Within RPBE at r2SCAN's lattice, a complex of interstitial C and B on the Si site in 4H-SiC (4H polytype, charge state +1, point group Cs) is found to have a smallest bond length r(B–C) at the defect centre of 1.463 angstrom.